Calculated properties

Ca2ScTaO6 [#225] by r2SCAN meta-GGA -> frequency of the highest optical mode at Γ in the computed cell 919.4 1/cm
PdAu3 [#44] by PET-MAD-S 1.6 (machine-learned potential) -> frequency of the highest optical mode at Γ in the computed cell 159.9 1/cm, mixing energy relative to Pd and Au in the P63/mmc structure -59.09 meV per atom